DFT results

PET-MAD-S 1.6 (machine-learned potential) run on NbWMo2Te8 (space group P-6m2) (remark: doubtful: it includes the strain energy of another functional's geometry) finished: formation energy per atom = -0.30 eV/atom
PBEsol run on Y2Sc3AlIn2N8 (space group Pmm2) (remark: doubtful: it includes the strain energy of another functional's geometry) finished: alloy formation enthalpy from the Pmm2 parent compounds Y2Sc3In3N8 and Y2Sc3Al3N8 = 3.637 meV/atom